DFT (r2SCAN) gives a Ga atom (with a share of the trapped electrons; neighbours O at 1.85, 1.90 and 1.95 Å; nearest metal In at 2.61 Å; 2.29 Å from the defect) at interstitial H (charge -1; as a hydroxyl; nearest metals Zn at 2.3 Å, Ga at 2.3 Å, Zn at 2.6 Å, Zn at 2.7 Å and In at 2.7 Å) in amorphous indium gallium zinc oxide with an atomic ratio of In:Ga:Zn = 4:2:3 (remark: such values missed their lab check; a learned potential made the glass; metals trap two of the electrons, and in HSE06 such forms are almost never as stable as charge +1; the sign means little, as η is near 1) a C_Q(⁷¹Ga) of -19.3 MHz and an EFG tensor asymmetry of 0.95. DFT (r2SCAN) predicts that N_i in monoclinic zirconia (P2_1/c, monoclinic) (charge +3, C1 symmetry, local vibrational mode: the highest of 3, mainly a stretch of O-N) has a KE(defect N)/KE(mode) of 0.57, a mode kinetic energy fraction on O at 1.26 Å from the defect's N of 0.36 and a mode kinetic energy fraction on O at 1.28 Å from the defect's N of 0.06. r²SCAN+rVV10 on rescaled rev-vdW-DF2 geometries predicts that one silicon atom incorporated at the niobium lattice site 4.1 Å below the NbSi2 (10-12) surface terminated by silicon (remark: the same calculation in rev-vdW-DF2 missed its lab check on pure metals) has a formation energy of substitutional Si on the Nb site (referenced to the elemental solids) of 4.43 eV. DFT (r2SCAN) predicts that an O atom (bonded to 1 In, 1 Ga and 1 Zn; 3.31 Å from the defect) at an O vacancy (charge 0; the missing O was bonded to 2 In, 1 Ga and 1 Zn; nearest metals Ga at 1.5 Å, Zn at 2.2 Å, In at 2.3 Å, In at 2.8 Å and Ga at 3.3 Å) in a-InGaZnO4 (cooling rate 270 K/ps) (remark: not checked against measurements; a learned potential made the glass; with the core hole its sign may differ) has an initial-state O 1s binding energy relative to the average for oxygen in the defect-free film of -0.04 eV and an initial-state O 1s core-level shift (CLS) from the same atom's binding energy in the pristine structure of 0.02 eV.